Simulation summary

When the reaction N2O* → NO* + N* on Ru(0001) precovered with 5.9 CH3 per nm² (1.02 nm² cell) is calculated with optB88-vdW//rev-vdW-DF2 (remark: the same calculation in rev-vdW-DF2 missed its lab check on clean surfaces' barriers), the ETS − EIS, with the adsorbed reactant as initial state is 0.25 eV, the reverse barrier height, Eb,rev, from products at infinite separation on the surface is 2.28 eV, the apparent activation energy relative to the gas-phase reactant is -1.07 eV and the transition-state energy relative to that on the clean surface, both referenced to the gas phase is 0.08 eV.
When the bond-breaking step that turns adsorbed N(CH3)3 into adsorbed CH3N(CH2)CH3 plus hydrogen adatom on Al/Ru-terminated RuAl(110) is calculated with optB88-vdW//rev-vdW-DF2 (remark: the same calculation in rev-vdW-DF2 missed its lab check), the ETS − EIS, with the adsorbed reactant as initial state is 0.71 eV and the apparent activation energy relative to the gas-phase reactant is -0.45 eV.
We ran RPBE//rev-vdW-DF2 on the reaction Al(CH3CH(CH2)CH3)(dmap)* → Al(CH3CH(CH2)CH3)* + dmap* on Al-terminated NiAl(100) (dmap: 1-dimethylamino-2-propoxide) (remark: DFT didn't follow the whole path) and found that its ETS − EIS, with the adsorbed reactant as initial state is 0.59 eV.
When loss of one H atom from adsorbed CH3N(CH2)CH3 to the surface, forming CH3N(CH2)CH2* and H*, on Al-terminated Ni2Al3(10-11) is calculated with rev-vdW-DF2 (remark: this method missed its lab check), the ETS − EIS, with the adsorbed reactant as initial state is 1.38 eV.
When Ir(100): cyclo[C(CH2)CCCHCH(O)]* → cyclo[C(CH)CCCHCH(O)]* + H* is calculated with RPBE//rev-vdW-DF2, the ETS − EIS, with the adsorbed reactant as initial state is 1.02 eV.
When the reaction Cu(P(CH3)3)(Cp)* → Cu(Cp)* + P(CH3)3* on Al-terminated θ-CuAl2(001) precovered with 2.7 CH3CH(CH2)CH3 per nm² (slab area 1.83 × 10⁻¹⁴ cm² per cell) is calculated with optB88-vdW//rev-vdW-DF2 (remark: the same calculation in rev-vdW-DF2 missed its lab check on clean surfaces' barriers; the surface itself rearranges; a bond is so stretched that an adsorbate may be little more than its pieces; the layer rearranges into a higher form than its reference, and a lower one may exist; the search may have missed a lower arrangement of the layer), the ETS − EIS, with the adsorbed reactant as initial state is 0.37 eV.
We ran r²SCAN+rVV10//rev-vdW-DF2 on cleavage of CoCl2* into CoCl* and Cl* on CoAl(110) with Al/Co termination and 6.6 preadsorbed Cl per nm² (slab area 0.91 × 10⁻¹⁴ cm² per cell) (remark: the same calculation in rev-vdW-DF2 missed its lab check on clean surfaces' barriers; the energy of spin polarization is rev-vdW-DF2's; the saddle has no imaginary mode on a rigid slab; the slab's lower magnetic state isn't used; may be off by tenths of an eV, from the treatment of spin) and found that its ETS − EIS, with the adsorbed reactant as initial state is 0.67 eV and its reverse barrier height, Eb,rev, from products at infinite separation on the surface is 0.28 eV.
When the reaction CH3CH2OH* → CH3CH2O* + H* on Rh(111) precovered with 1.9 acac per nm² (1.57 nm² cell, acac: acetylacetonate) is calculated with rev-vdW-DF2 (remark: this method missed its lab check on clean surfaces' barriers; the barrier may be too high, as the path starts above the reactants' lowest state), the ETS − EIS, with the adsorbed reactant as initial state is 1.00 eV and the reverse barrier height, Eb,rev, from products at infinite separation on the surface is 0.85 eV.
We ran RPBE//rev-vdW-DF2 on the dissociation step *Hf(NH)Cl → *HfCl + *NH on the (100) facet of HfN terminated by both Hf and N and found that its ETS − EIS, with the adsorbed reactant as initial state is 2.62 eV.
When the reaction Ti(CH3)2Cp2* → Ti(CH3)Cp2* + CH3* on Si-terminated C54-TiSi2(111) precovered with 7.7 CH3 per nm² (slab area 1.82 × 10⁻¹⁴ cm² per cell) is calculated with rev-vdW-DF2 (remark: this method missed its lab check on clean surfaces' barriers; the surface itself rearranges), the ETS − EIS, with the adsorbed reactant as initial state is 1.08 eV, the apparent activation energy relative to the gas-phase reactant is 0.50 eV and the transition-state energy relative to that on the clean surface, both referenced to the gas phase is 1.04 eV.
When CH2CCH* → CHCCH* + H* on the Mo/Si-terminated (110) surface of tetragonal MoSi2 is calculated with rev-vdW-DF2 (remark: this method missed its lab check), the ETS − EIS, with the adsorbed reactant as initial state is 0.81 eV.
When the reaction H2* → 2 H* on O-precovered (12.1 nm⁻²), Si-terminated tetragonal WSi2(112) (slab area 1.24 × 10⁻¹⁴ cm² per cell) is calculated with optB88-vdW//rev-vdW-DF2 (remark: the same calculation in rev-vdW-DF2 missed its lab check on clean surfaces' barriers; the surface itself rearranges; the barrier may be too high, as the path starts above the reactants' lowest state; the layer rearranges into a higher form than its reference, and a lower one may exist; may include a further rebuilding of the surface), the ETS − EIS, with the adsorbed reactant as initial state is 1.00 eV.
When the bond-breaking step that turns adsorbed CH3CH(CH2)N into adsorbed CH3CH(CH)N plus hydrogen adatom on Co/Si-terminated CoSi2(110) is calculated with optB88-vdW//rev-vdW-DF2 (remark: the same calculation in rev-vdW-DF2 missed its lab check), the ETS − EIS, with the adsorbed reactant as initial state is 0.46 eV.
When the Al(CH3)3–I bond-breaking step Al(CH3)3I* → Al(CH3)3* + I* on Al-terminated D023-ZrAl3(110) is calculated with optB88-vdW//rev-vdW-DF2 (remark: the same calculation in rev-vdW-DF2 missed its lab check; an adsorbate has partly split; only an estimate, as no saddle converged), the ETS − EIS, with the adsorbed reactant as initial state is 0.13 eV.
When the reaction Mo(CH2CHCH2)Cp(CO)2* → Mo(CH2CHCH2)(CO)2* + (Cp)* on Mo(321) precovered with 6.6 CO per nm² (1.67 nm² cell) is calculated with RPBE//rev-vdW-DF2 (remark: an adsorbate's ring lies on the surface, and has nearly left its metal; the barrier may be far too high, as the path may not begin at the reactant's lowest pose; the path may rise further; only an estimate, as no saddle converged), the ETS − EIS, with the adsorbed reactant as initial state is 3.13 eV.
We ran r²SCAN+rVV10//rev-vdW-DF2 on the reaction Sc(Me-amd)Cp2* → Sc(cyclo[CCHCHCHCH])(Me-amd)(Cp)* + H* on Al/Sc-terminated Al3Sc(111) precovered with 15.3 Al per nm² (2.03 nm² cell, Me-amd: N,N'-dimethylacetamidinate) (remark: the same calculation in rev-vdW-DF2 missed its lab check on clean surfaces' barriers; the surface itself rearranges; the layer rearranges into a higher form than its reference, and a lower one may exist; the barrier may be too low, as DFT didn't follow the whole path; only an estimate, as no saddle converged) and found that its ETS − EIS, with the adsorbed reactant as initial state is 0.71 eV and its apparent activation energy relative to the gas-phase reactant is -0.11 eV.
We ran r²SCAN+rVV10//rev-vdW-DF2 on RuCl4(ads) → RuCl3(ads) + Cl(ads) over I-precovered (4.1 per nm²) Ru/Si-terminated RuSi(110) of the CsCl type (slab area 0.97 × 10⁻¹⁴ cm² per cell) (remark: the same calculation in rev-vdW-DF2 missed its lab check on clean surfaces' barriers; the layer rearranges into a higher form than its reference, and a lower one may exist; an adsorbed state may be short-lived; the saddle has no imaginary mode on a rigid slab; may be bound too weakly, as this method favours another spin) and found that its ETS − EIS, with the adsorbed reactant as initial state is 0.60 eV.
We ran r²SCAN+rVV10//rev-vdW-DF2 on the reaction NiCp2* → Ni(cyclo[CCHCHCHCH])(Cp)* + H* on Ni/Si-terminated NiSi(111) precovered with 2.6 N(CH3)2 per nm² (slab area 1.54 × 10⁻¹⁴ cm² per cell) (remark: the same calculation in rev-vdW-DF2 missed its lab check on clean surfaces' barriers) and found that its ETS − EIS, with the adsorbed reactant as initial state is 0.58 eV and its transition-state energy relative to that on the clean surface, both referenced to the gas phase is 0.48 eV.
When the reaction Ti(N(CH3)2)2(HCl)N* → Ti(N(CH3)2)2N* + HCl* on N/Ti-terminated TiN(100) is calculated with r²SCAN+rVV10//rev-vdW-DF2 (remark: the same calculation in rev-vdW-DF2 missed its lab check; only an estimate, as no saddle converged; a reactant or product has no intact minimum), the ETS − EIS, with the adsorbed reactant as initial state is 0.59 eV.
When the reaction AlCpCl2* → AlCpCl* + Cl* on Al/Cu-terminated η2-CuAl(001) (axes b < c < a) is calculated with r²SCAN+rVV10//rev-vdW-DF2 (remark: the same calculation in rev-vdW-DF2 missed its lab check; the top lies below the separated reactants or products), the ETS − EIS, with the adsorbed reactant as initial state is 0.33 eV and the apparent activation energy relative to the gas-phase reactant is -1.94 eV.
We ran rev-vdW-DF2 on the reaction Rh(CH2CHCH2)(CO)2* → Rh(CH2CHCH)(CO)2* + H* on Al/Rh-terminated RhAl(110) precovered with 4.0 C2H5 per nm² (1.01 nm² cell) (remark: this method missed its lab check on clean surfaces' barriers; the layer rearranges into a higher form than its reference, and a lower one may exist; the barrier may be too high, as the path starts above the reactants' lowest state) and found that its ETS − EIS, with the adsorbed reactant as initial state is 1.42 eV.
We ran RPBE//rev-vdW-DF2 on the reaction Hf(CH3)Cp2* → Hf(CH3)(Cp)* + (Cp)* on Si-terminated HfSi(210) (axes b < c < a) and found that its ETS − EIS, with the adsorbed reactant as initial state is 0.15 eV.